First-principles data

crystal & symmetry & system & functional & result & measured \\
\hline
ferroelectric orthorhombic hafnium oxide & - & - & PBEsol & calculated widest gap near the Fermi level 4.326 eV; calculated gap between filled and empty levels 4.326 eV & HfO2 (phase not stated): band gap = 6.07 eV \\
TiRuO$_{3}$ & R3c & - & LAK & calculated band gap 0.66 eV & - \\
YCl & R-3m & - & r²SCAN+D3(BJ) & volume 28.0 Å³/atom & - \\
chalcopyrite BeSnP$_{2}$ (110) & - & 9.5 Å film & HSE06@PBE & calculated band gap 1.05 eV & - \\